Simulation summary

Formula	Symmetry	Functional	Remark	Result
HfZr2Al2	P4/mbm, no. 127	r2SCAN	metallic, and in good metals electrons carry most of the heat	bulk modulus divided by modulus of rigidity 1.49; speed of sound (longitudinal) 5.68 km s⁻¹; sound velocity vT (shear mode) 3.38 km s⁻¹; Debye velocity 3.74 km s⁻¹; Debye temperature TD 408 K; minimum lattice thermal conductivity 0.93 W/m·K
Nb6Mo5Ru	Immm, no. 71	r2SCAN	-	incompressibility 229 GPa